Calculated properties

## SnS in P63mc, at 1.5 GPa
HSE06 results
remark: doubtful: it includes the strain energy of another functional's geometry
enthalpy relative to the rocksalt structure: 171.3 meV/atom

## wurtzite indium(III) antimonide in P63mc, hexagonal, P = 1 GPa
LDA results
remark: doubtful: it includes the strain energy of another functional's geometry
enthalpy relative to the rocksalt structure: -37.09 meV/atom